| Formula | Case | Theory | Remark | Result |
|---|---|---|---|---|
| amorphous SiO2 with 4.1 OH per nm² | reaction O-H* + Ir(acac)3 → O-Ir(acac)2* + Hacac (Ir(acac)3 = tris(acetylacetonato)iridium) at a full inhibitor layer of (dimethylamino)trimethylsilane (bound by SiMe3(NMe2) + H* → SiC3H9* + C2H7N; 2.8 per nm²), 1.45 nm² cell | ωB97M-V//r2SCAN+rVV10 | not checked against measurements; crowded by its periodic images; from a constrained structure, not a true saddle; one patch of a glass that a learned potential made; the slab has a lower form | Ea from the adsorbed state 4.23 eV |
| Si(111) capped by a monolayer of H, one on each topmost Si | etch step (*Si)3SiH + HF(g) → (*Si)2SiHF + *SiH (HF breaking the Si-Si back bond), 1.15 nm² cell | HSE06-D3(BJ)//r2SCAN+rVV10 | r2SCAN+rVV10 missed its lab check on barriers | intrinsic activation energy (relative to the adsorbed reactant) 2.02 eV; ETS − E_separated reactants 1.88 eV; transition-state energy relative to the final state, ETS − EFS 2.01 eV |
| otherwise H-covered Si(001)-2×1 | reaction Si3H8(g) → Si2H5* + SiH3* (dissociative adsorption) at the two atoms of one dimer (bare Ge and bare Ge), 2.36 nm² cell | ωB97M-V//r2SCAN+rVV10 | r2SCAN+rVV10 missed its lab check on barriers | activation barrier from the adsorbed state 0.37 eV; ETS − E(separated reactants) -0.32 eV; reverse barrier height Eb,rev 2.20 eV; energetic span δE, max(Ej − Ei) with state j after state i 0.37 eV |
| amorphous Si3N4 with 4.3 NH2 and 4.3 NH per nm² | reaction N-H* + Hf(OtBu)4 → N-Hf(OtBu)3* + tBuOH (Hf(OtBu)4 = tetrakis(tert-butoxo)hafnium) at a full inhibitor layer of butanal (bound by butanal → C4H8O*; 0.9 per nm²), 1.16 nm² cell | r2SCAN+rVV10 | not checked against measurements; an unconfirmed saddle; crowded by its periodic images; its edge-sharing tetrahedra may be unusually reactive; one patch of a glass that a learned potential made; the slab has a lower form | Ea from the adsorbed state 0.64 eV |
| a-HfO₂ (6.7 OH/nm²) | reaction O-H* + HfCp2Me2 → O-Hf(C5H5)2Me* + CH4 (HfCp2Me2 = bis(cyclopentadienyl)dimethylhafnium), 1.19 nm² cell | rev-vdW-DF2//r2SCAN+rVV10 | r2SCAN+rVV10 missed its lab check on barriers; one patch of a glass that a learned potential made | Ea from the adsorbed state 0.74 eV; energy of the transition state with respect to the separated reactants -0.27 eV |